Computed values

* reaction 3 Rh(Me-amd)(CO)2(g) + 4 SiH4(g) → Rh3Si4(s) + 9/4 HMe-amd(g) + 3/4 CH3NCCH2(g) + 3/4 HCN(g) + 6 CO(g) + 8 H2(g), HMe-amd: N,N'-dimethylacetamidine, Me-amd: N,N'-dimethylacetamidinate: ωB97M(2) with measured sublimation enthalpies and rev-vdW-DF2's formation energy of the solid (remark: the same calculation in ωB97M-V missed its lab check) reaction enthalpy at 298 K -2.06 eV
* the reaction Pt(CH2CHCH2)2(g) + H2(g) → Pt(s) + 2 CH3CHCH2(g): CCSD(T) with measured sublimation enthalpies reaction enthalpy at 298 K -1.95 eV
* reaction 1/2 [RhCl3]2(g) + 3/2 SiH4(g) → Rh(s) + 3/2 SiCl2(g) + 3 H2(g): ωB97M(2) with measured sublimation enthalpies (remark: the same calculation in ωB97M-V missed its lab check) reaction enthalpy at 298 K -2.32 eV
* reaction 5 Ni(acac)2(g) + 13 Al(C2H5)3(g) → Ni5Al3(s) + 10 Al(C2H5)2(acac)(g) + 19 C2H4(g) + 19/2 H2(g), acac: acetylacetonate: ωB97M(2) with measured sublimation enthalpies and rev-vdW-DF2's formation energy of the solid (remark: the same calculation in ωB97M-V missed its lab check) reaction enthalpy at 298 K -9.99 eV